Compound  Symmetry  Functional  Formation energy [eV atom⁻¹]
LiAlTe2  I-42d  HSE06  -0.86
Lu(NH$_3$)I$_3$  Pm, No. 6  r2SCAN+D3  -0.99
CsSbSCl$_2$  Cm, No. 8  r2SCAN+rVV10  -1.27
Lu4(BO3)2(CO3)3  C2/c  r2SCAN  -2.74